Computed values

rhombohedral Ca4Ce3NpN8 (R-3m)
functional: r2SCAN
number of electrons in occupied 5d states per Ce atom: 1.7
cerium 5d band centre (filled states only, valence band top at zero): -2.63 eV
number of electrons in occupied 4f states per Ce atom: 0.9
cerium 4f band centre (filled states only, valence band top at zero): -1.64 eV
number of electrons in occupied 6d states per Np atom: 1.7
neptunium 6d band centre (filled states only, valence band top at zero): -2.70 eV

orthorhombic ScZrGa4 (Immm)
functional: r2SCAN
number of electrons in occupied 4p states per Ga atom: 2.3
occupied Ga 4p band center relative to the Fermi level: -3.95 eV

Sr3Se2I2 (C2/m)
functional: r2SCAN+rVV10
number of electrons in occupied 4p states per Se atom: 5.5
selenium 4p band centre (filled states only, valence band top at zero): -0.76 eV
number of electrons in occupied 5p states per I atom: 5.7
iodine 5p band centre (filled states only, valence band top at zero): -1.92 eV

monoclinic Eu2Te4O11 (C2/c)
functional: r2SCAN
number of electrons in occupied 5d states per Eu atom: 1.1
europium 5d band centre (filled states only, valence band top at zero): -3.32 eV
number of electrons in occupied 4f states per Eu atom: 6.2
europium 4f band centre (filled states only, valence band top at zero): -1.07 eV
number of electrons in occupied 5s states per Te atom: 1.3
tellurium 5s band centre (filled states only, valence band top at zero): -8.18 eV

triclinic C5H6N10O (P-1)
functional: r2SCAN+rVV10
number of electrons in occupied 2p states per C atom: 2.1
carbon 2p band centre (filled states only, valence band top at zero): -6.55 eV
number of electrons in occupied 1s states per H atom: 0.5
hydrogen 1s band centre (filled states only, valence band top at zero): -7.68 eV
number of electrons in occupied 2p states per O atom: 3.8
oxygen 2p band centre (filled states only, valence band top at zero): -6.03 eV

orthorhombic SrMgAl2 (Cmcm)
functional: r2SCAN
number of electrons in occupied 3p states per Al atom: 2.9
occupied Al 3p band center relative to the Fermi level: -2.14 eV

tetragonal Ca2Au4GaAl3 (P-4m2)
functional: r2SCAN
number of electrons in occupied 5d states per Au atom: 9.6
occupied Au 5d band center relative to the Fermi level: -5.44 eV
number of electrons in occupied 4s states per Ga atom: 1.3
occupied Ga 4s band center relative to the Fermi level: -6.52 eV
number of electrons in occupied 4p states per Ga atom: 2.6
occupied Ga 4p band center relative to the Fermi level: -3.24 eV

rhombohedral Y3Rh8Sn (R3m)
functional: r2SCAN
number of electrons in occupied 5p states per Sn atom: 2.5
occupied Sn 5p band center relative to the Fermi level: -3.79 eV

tetragonal Sm2BiO2 (I4/mmm)
functional: r2SCAN
number of electrons in occupied 2p states per O atom: 4.8
occupied O 2p band center relative to the Fermi level: -4.55 eV

AcMg2In2 (I4/mmm)
functional: r2SCAN
number of electrons in occupied 5p states per In atom: 2.9
occupied In 5p band center relative to the Fermi level: -1.97 eV

monoclinic Ba4AsS2Br (P2/m)
functional: r2SCAN+rVV10
number of electrons in occupied 5p states per Ba atom: 6.0
barium 5p band centre (filled states only, valence band top at zero): -13.45 eV
number of electrons in occupied 4s states per As atom: 1.8
arsenic 4s band centre (filled states only, valence band top at zero): -8.63 eV
number of electrons in occupied 4p states per As atom: 5.0
arsenic 4p band centre (filled states only, valence band top at zero): -0.66 eV

SbP2O6 (Cmcm)
functional: r2SCAN
number of electrons in occupied 2p states per O atom: 4.7
occupied O 2p band center relative to the Fermi level: -5.70 eV

monoclinic Sc8MgIr2 (C2/m)
functional: r2SCAN
number of electrons in occupied 3d states per Sc atom: 1.9
occupied Sc 3d band center relative to the Fermi level: -1.44 eV
number of electrons in occupied 5d states per Ir atom: 8.1
occupied Ir 5d band center relative to the Fermi level: -2.93 eV

monoclinic PtAuTe4 (C2/m)
functional: r2SCAN+rVV10
number of electrons in occupied 5p states per Te atom: 4.1
occupied Te 5p band center relative to the Fermi level: -3.71 eV

Ba4Ag2Au5 (P2/m)
functional: r2SCAN
number of electrons in occupied 5p states per Ba atom: 6.0
occupied Ba 5p band center relative to the Fermi level: -14.16 eV
number of electrons in occupied 4d states per Ag atom: 9.9
occupied Ag 4d band center relative to the Fermi level: -4.92 eV
number of electrons in occupied 5d states per Au atom: 9.8
occupied Au 5d band center relative to the Fermi level: -4.42 eV

triclinic CuGaI2Br2 (P1)
functional: r2SCAN+rVV10
number of electrons in occupied 3d states per Cu atom: 9.9
copper 3d band centre (filled states only, valence band top at zero): -0.78 eV
number of electrons in occupied 4s states per Ga atom: 1.0
gallium 4s band centre (filled states only, valence band top at zero): -7.85 eV
number of electrons in occupied 4p states per Ga atom: 1.7
number of electrons in occupied 5p states per I atom: 5.2

monoclinic Ba2Pt6ZnSn (C2/m)
functional: r2SCAN
number of electrons in occupied 5p states per Ba atom: 6.0
occupied Ba 5p band center relative to the Fermi level: -13.05 eV
number of electrons in occupied 5d states per Pt atom: 9.2
occupied Pt 5d band center relative to the Fermi level: -2.73 eV
number of electrons in occupied 3d states per Zn atom: 10
occupied Zn 3d band center relative to the Fermi level: -7.00 eV

monoclinic C28H18Br4CuF2N2O2 (C2)
functional: r2SCAN+rVV10
number of electrons in occupied 2p states per C atom: 2.7
carbon 2p band centre (filled states only, valence band top at zero): -5.43 eV
number of electrons in occupied 2p states per O atom: 4.7
oxygen 2p band centre (filled states only, valence band top at zero): -4.26 eV
number of electrons in occupied 4p states per Br atom: 5.0
bromine 4p band centre (filled states only, valence band top at zero): -2.86 eV

matlockite-type BaClF (P4/nmm)
functional: r2SCAN
number of electrons in occupied 5p states per Ba atom: 6.0
barium 5p band centre (filled states only, valence band top at zero): -9.68 eV
number of electrons in occupied 3p states per Cl atom: 5.8
chlorine 3p band centre (filled states only, valence band top at zero): -0.63 eV
number of electrons in occupied 2p states per F atom: 5.8
fluorine 2p band centre (filled states only, valence band top at zero): -2.11 eV

hexagonal ScNiAs (P6_3mc)
functional: r2SCAN
number of electrons in occupied 3d states per Sc atom: 2.0
occupied Sc 3d band center relative to the Fermi level: -3.18 eV
number of electrons in occupied 3d states per Ni atom: 8.9
occupied Ni 3d band center relative to the Fermi level: -2.48 eV
number of electrons in occupied 4s states per As atom: 1.6
occupied As 4s band center relative to the Fermi level: -12.52 eV

monoclinic Rh3PdSn4 (Pm)
functional: r2SCAN
number of electrons in occupied 5p states per Sn atom: 2.4
occupied Sn 5p band center relative to the Fermi level: -3.28 eV

rhombohedral Ba2NBr (R-3m)
functional: r2SCAN+rVV10
number of electrons in occupied 5p states per Ba atom: 6.0
barium 5p band centre (filled states only, valence band top at zero): -12.64 eV
number of electrons in occupied 2p states per N atom: 4.8
nitrogen 2p band centre (filled states only, valence band top at zero): -0.50 eV
number of electrons in occupied 4p states per Br atom: 5.7
bromine 4p band centre (filled states only, valence band top at zero): -4.18 eV

Ca2Co2Rh2IrB4 (Fmmm)
functional: r2SCAN
number of electrons in occupied 2p states per B atom: 2.6
occupied B 2p band center relative to the Fermi level: -3.96 eV

In8As (I4/mmm)
functional: r2SCAN
number of electrons in occupied 4p states per As atom: 3.4
occupied As 4p band center relative to the Fermi level: -2.76 eV